Compound, Case, Theory, Remark, Work function [eV]
SnTiS₃Se, two-dimensional crystal, optB88-vdW, doubtful, 6.56